compound & symmetry & case & method & remark & result \\
\hline
cubic Ir₇In intermetallic & Fm3̄m, No. 225 & neutral antisite Ir on the In sublattice (IrIn), 32-atom cell & SG4 & - & N(E) within ~0.4 eV of EF 0.857 states/eV per atom \\
orthorhombic Y₄Au₃Al intermetallic & Pmm2, No. 25 & neutral antisite Au on the Y sublattice (AuY) (next to 4 Al and 3 Au), 32-atom cell & MS0 & - & N(E) within ~0.4 eV of EF 0.728 states/eV per atom \\
tetragonal hafnium copper silicide Hf₄CuSi & P4/mcc, No. 124 & neutral O interstitial defect (Oᵢ), 24-atom cell & HSE06 hybrid DFT & - & N(E) within ~0.4 eV of EF 0.644 states/eV per atom \\
tetragonal TaPtZn₂ intermetallic & P4mm, No. 99 & W atom occupying a Ta lattice site (WTa), 1 in 8 & GGA-PBEsol & - & N(E) within ~0.4 eV of EF 0.336 states/eV per atom \\
HfZr2NbN4 & R-3m & - & HSE06 hybrid DFT & - & N(E) within ~0.4 eV of EF 0.299 states/eV per atom \\
Pt2GeSi & P21/m & neutral Si-on-Pt antisite (site 2 of 2), 32-atom cell & r2SCAN meta-GGA & - & N(E) within ~0.4 eV of EF 0.267 states/eV per atom \\
ScAgZn2 & F-43m & Pd substituting for Ag, 1 in 8 & r2SCAN+SOC & - & N(E) within ~0.4 eV of EF 0.415 states/eV per atom \\
orthorhombic GeSi₈C & Imm2, No. 44 & neutral Si vacancy (VSi) (site 2 of 8), 50-atom cell & r2SCAN meta-GGA & - & N(E) within ~0.4 eV of EF 0.043 states/eV per atom \\
monoclinic SrCa₅Ag₆ intermetallic & P2/m, No. 10 & neutral Ag vacancy (VAg) (next to 6 Ag, 6 Ca and 2 Sr), 24-atom cell & r2SCAN+rVV10 & - & N(E) within ~0.4 eV of EF 0.666 states/eV per atom \\
orthorhombic LaAu₂ZnAl intermetallic & F222, No. 22 & - & GGA-PBEsol & - & N(E) within ~0.4 eV of EF 0.626 states/eV per atom; shear modulus (VRH average) 12.89 GPa; isotropic Young's modulus in the Voigt–Reuss–Hill (VRH) scheme 37.11 GPa; VRH Poisson's ratio 0.439; polycrystalline longitudinal elastic wave velocity vl 3.422 km/s; S-wave velocity of the polycrystalline material 1.128 km/s \\
TaWCr4 & F-43m & neutral Cr vacancy, 24-atom cell & SCAN+rVV10 & - & N(E) within ~0.4 eV of EF 0.964 states/eV per atom \\
Ti4GeN2 & Cmcm & Pb substituting for Ti (14-fold site), 1 in 24 & DFT-LDA & - & N(E) within ~0.4 eV of EF 0.527 states/eV per atom \\
orthorhombic Cd₃SnS₂Te₂ & Pmm2, No. 25 & - & GGA-PBEsol & - & N(E) within ~0.4 eV of EF 0.175 states/eV per atom \\
orthorhombic La₂Pt₄PdGa₃ intermetallic & C222, No. 21 & Sn atom occupying a Ga lattice site (SnGa) (8-fold site), 1 in 9 & r2SCAN meta-GGA & - & N(E) within ~0.4 eV of EF 0.459 states/eV per atom \\
AlB2-type NbB2 & P6/mmm & Te substituting for B, 1 in 16 & DFT-LDA & - & N(E) within ~0.4 eV of EF 0.408 states/eV per atom \\
rhombohedral TiNb₃C₂N₂ & R3m, No. 160 & neutral H interstitial defect (Hᵢ), 32-atom cell & HSE06 hybrid DFT & - & N(E) within ~0.4 eV of EF 0.234 states/eV per atom \\
1T-niobium(IV) sulfide & - & Mg atom occupying a Nb lattice site (MgNb), 25% Mg & rMGGAC & - & N(E) within ~0.4 eV of EF 0.286 states/eV per atom \\
Nb₂CSSe & - & neutral S vacancy (VS) in a sheet, 35-atom cell & r2SCAN+rVV10+SOC & - & N(E) within ~0.4 eV of EF 0.290 states/eV per atom \\
hexagonal MoAl₅ intermetallic & P6₃22, No. 182 & Nb atom occupying an Al lattice site (NbAl) (site 2 of 3), 1 in 40 & N12 & - & N(E) within ~0.4 eV of EF 0.260 states/eV per atom \\
hexagonal LaAg₃In₂ intermetallic & P6₃/mmc, No. 194 & neutral La vacancy (VLa), 36-atom cell & vdW-DF2 & doubtful & N(E) within ~0.4 eV of EF 0.467 states/eV per atom \\
tetragonal PtZn₃ intermetallic & I4/mmm, No. 139 & Ir atom occupying a Pt lattice site (IrPt), 1 in 9 & DFT-LDA & - & N(E) within ~0.4 eV of EF 0.235 states/eV per atom \\
Nb8As3P5 & Cmm2 & - & r2SCAN meta-GGA & - & N(E) within ~0.4 eV of EF 0.245 states/eV per atom \\
trigonal Y₃RuAl₃Sn₂ intermetallic & P31m, No. 157 & neutral Sn vacancy (VSn), 27-atom cell & optB86b-vdW & - & N(E) within ~0.4 eV of EF 0.440 states/eV per atom \\
Magnéli phase Ti6O11 & P-1 & S substituting for O (site 3 of 11), 1 in 22 & GGA-PBEsol & - & N(E) within ~0.4 eV of EF 0.551 states/eV per atom; spin polarization P close to the Fermi level 4.10 %; total spin magnetic moment of the cell 0.469 Bohr magnetons; largest local magnetic moment (spin contribution) 0.061 Bohr magnetons \\